Calculations on orthorhombic Cu2 Mn2 O7 (space group Fdd2, No. 43) with r2SCAN+U yield a magnetization M of 0.18 Bohr magnetons per atom.

With HSE06, we obtain for monoclinic Ac1 Cs1 O4 Ti1 (space group P2₁/m, No. 11) a theoretical band gap of 5.57 eV.

Calculations on rhombohedral Cs1 O8 Rb1 Tc2 (space group R-3m, No. 166) with r2SCAN yield a NN Tc–O separation of 1.71 Å, a NN Rb–O separation of 2.85 Å and a NN Cs–O separation of 3.41 Å.

With r2SCAN, we obtain for SrCaPd4In2 (space group P-6m2) a shear modulus of 28.4 GPa, a Young modulus of 72.7 GPa, a Poisson's ratio (μ) of 0.28, a ρ_calc of 7.36 g/cm³, a bulk modulus −V(∂P/∂V) of 49.2 GPa and a universal elastic anisotropy (AU) of 0.60.

Calculations on monoclinic PbCH₅SBr₃ (space group Pm, No. 6) with r2SCAN yield a VB1–VB2 splitting of 1.07 eV.

Calculations on trigonal F5 O1 Ti2 (space group P3₂21, No. 154) with r2SCAN+U yield a ρ_calc of 3.05 g/cm³.

Calculations on monoclinic Bi2 Ir1 O6 Sr1 (space group P2₁/c, No. 14) with r2SCAN yield a magnetization M of 0.00 Bohr magnetons per atom.

With r2SCAN, we obtain for orthorhombic Ba1 Ga4 Ir1 (space group Pmma, No. 51) a small-sphere absorption in water over the 400–700 nm range of 15 μm²/μm³ and a small-sphere absorption in water over the 700–1350 nm range of 5.6 μm²/μm³.

Calculations on orthorhombic Ba3 Si4 Zn4 (space group Immm, No. 71) with r2SCAN yield a bulk modulus B0 of 54 GPa.

With r2SCAN+rVV10, we obtain for triclinic C₁₃H₁₃NO₆ (space group P-1, No. 2) a ΔHf of -0.28 eV/atom.

With r2SCAN, we obtain for monoclinic Ga1 Y2 Zn2 (space group C2/m, No. 12) an average Bader charge of Y of 1.55 e, an average Bader charge of Zn of -1.04 e and an average Bader charge of Ga of -1.03 e.

With r2SCAN, we obtain for orthorhombic Sc9 Te2 (space group Cmc2₁, No. 36) an average Bader charge of Sc of 0.45 e and an average Bader charge of Te of -1.84 e.

With r2SCAN, we obtain for BaN2 (space group C2/c) an average QTAIM atomic volume of Ba of 25.5 Å3 and an average QTAIM atomic volume of N of 15.1 Å3.

Calculations on monoclinic Cs2 La1 Pu1 S4 (space group P2/m, No. 10) with r2SCAN+rVV10 yield an atomic volume of 31.3 Å^3/atom.

With r2SCAN, we obtain for monoclinic Ge1 Ni1 V2 (space group P2₁/m, No. 11) an average Bader charge of V of 0.72 e, an average Bader charge of Ni of -0.67 e and an average Bader charge of Ge of -0.77 e.

Calculations on monoclinic C4 Sc1 Zr3 (space group P2/c, No. 13) with r2SCAN yield a 450 nm reflectance of 38 %, a 550 nm reflectance of 45 %, a 633 nm reflectance of 49 % and a 650 nm reflectance of 50 %.

Calculations on orthorhombic Ir1 Pt1 Rh1 Zr1 (space group Pmmm, No. 47) with r2SCAN yield an average QTAIM atomic volume of Zr of 11.3 Å3, an average QTAIM atomic volume of Rh of 15.4 Å3, an average QTAIM atomic volume of Ir of 17.8 Å3 and an average QTAIM atomic volume of Pt of 17.8 Å3.

With r2SCAN, we obtain for orthorhombic Fe13 Pt3 (space group Amm2, No. 38) a per-atom electron population of the occupied Fe(3d) states of 6.7, a normalized first moment of the occupied Fe 3d projected density of states about EF of -2.78 eV, a per-atom electron population of the occupied Pt(5d) states of 9.0 and a normalized first moment of the occupied Pt 5d projected density of states about EF of -4.27 eV.

Calculations on tetragonal Cu1 Hf1 Si2 (space group P4/nmm, No. 129) with r2SCAN yield a ΔHf of -0.47 eV/atom.

With r2SCAN, we obtain for orthorhombic Ir1 Pd5 Zn6 (space group Cmmm, No. 65) an unscreened plasma frequency of 5.51 eV, an rms electron group velocity at EF of 7.74 ×10⁵ m/s, a ρλ of 13.9 ×10⁻¹⁶ Ω m², a plasma frequency along the direction where it is lowest of 5.26 eV, a plasma frequency along the direction where it is highest of 5.80 eV and a best-axis ρλ of 12.2 ×10⁻¹⁶ Ω m².

With r2SCAN+rVV10, we obtain for CH3EuO7S (space group P43) a net magnetization of 0.51 T.

With GW (G0W0 from r2SCAN), we obtain for monoclinic Ir1 Nb1 O6 Sr2 (space group C2/m, No. 12) a theoretical band gap of 2.69 eV.

With r2SCAN, we obtain for cubic Rh2 Sn1 Y1 (space group Fm-3m, No. 225) an atomic volume of 18.1 Å^3/atom.

With r2SCAN, we obtain for triclinic LiH₂C₅O₄ (space group P-1, No. 2) a stiffness coefficient c45 of 2.0 GPa, a stiffness coefficient c46 of -9.2 GPa and a stiffness coefficient c56 of -4.4 GPa.

Calculations on monoclinic Ag3 P2 S8 Yb1 (space group C2/c, No. 15) with r2SCAN yield an average QTAIM atomic volume of Ag of 20.1 Å3, an average QTAIM atomic volume of Yb of 15.0 Å3, an average QTAIM atomic volume of P of 10.1 Å3 and an average QTAIM atomic volume of S of 26.8 Å3.

Calculations on tetragonal Cl7 In1 Mn2 Rb2 (space group I4/mmm, No. 139) with HSE06 yield a theoretical band gap of 5.02 eV.

Calculations on FeRh3Ga2 (space group P4/mmm) with r2SCAN yield an Im ε_inter at ħω = 0.5 eV of 21, an Im ε_inter at ħω = 0.75 eV of 19, an Im ε_inter at ħω = 1 eV of 23, an Im ε_inter at ħω = 1.25 eV of 22, an Im ε_inter at ħω = 1.5 eV of 19 and an Im ε_inter at ħω = 2 eV of 19.

Calculations on tetragonal As1 Rb1 Sr1 (space group P4/nmm, No. 129) with r2SCAN+rVV10 yield an electron effective mass mn* (density of states) of 0.26 mₑ, a conduction-band effective DOS at room temperature of 3.3e+18 cm⁻³, a CB1–CB2 separation of 1.04 eV, a hole eff. mass of 1.2 mₑ, a m*_DOS,h of 1.8 mₑ and an effective valence band density of states (300 K) of 6.3e+19 cm⁻³.

Calculations on tetragonal O1 Sc2 Si2 Y2 (space group I4/mmm, No. 139) with r2SCAN yield a ρλ product along the least favorable axis of 36.3 ×10⁻¹⁶ Ω m² and a degree of transport spin polarisation of 43 %.

With r2SCAN+rVV10, we obtain for C7H5CuN6S (space group P21/c) a per-atom electron population of the occupied H(1s) states of 0.6, a band center ε_1s − E_VBM of occupied H states of -8.02 eV, a per-atom electron population of the occupied S(3p) states of 4.3 and a band center ε_3p − E_VBM of occupied S states of -3.53 eV.

Calculations on hexagonal Co6 Si6 Zr1 (space group P6/mmm, No. 191) with r2SCAN yield a ΔHf of -0.46 eV/atom.

With r2SCAN+rVV10, we obtain for orthorhombic Au2 Ba1 Se4 Sn1 (space group C222₁, No. 20) a per-atom electron population of the occupied Ba(5p) states of 6.0, a band center ε_5p − E_VBM of occupied Ba states of -13.21 eV, a per-atom electron population of the occupied Au(5d) states of 9.6, a band center ε_5d − E_VBM of occupied Au states of -3.46 eV, a per-atom electron population of the occupied Sn(5s) states of 1.3 and a band center ε_5s − E_VBM of occupied Sn states of -8.30 eV.